Compound, Method, Remark, Shortest interatomic distance to Co at the top of the lowest hopping barrier [Å], Height above the topmost atom of the clean surface at the saddle point of the lowest-barrier hop [Å], net Bader charge at the saddle point of the lowest-energy hopping path [e], Hirshfeld spin moment (absolute value) of the diffusing adatom at the top of the lowest hopping barrier [μ_B]
single Ru adatom on Co(0001) with Zr in a quarter of its top layer, RPBE, the added element's arrangement is assumed, 2.25, 1.29, -0.63, 1.35